Simulation summary

r2SCAN+rVV10 gives the reaction APTES → C9H22NO3Si* + H* (by C-H scission, with the H going to the surface's N; APTES = (3-aminopropyl)triethoxysilane) on TiN (100), bare (in-plane cell area 1.16 nm²) (remark: crowded by its periodic images) a Bader charge of the reacting Ti atom at the transition state of 1.84 e, a Bader charge of the reacting N atom at the transition state of -1.71 e, a Bader charge of the reacting C atom at the transition state of -0.31 e and a Bader charge of the reacting H atom at the transition state of 0.31 e.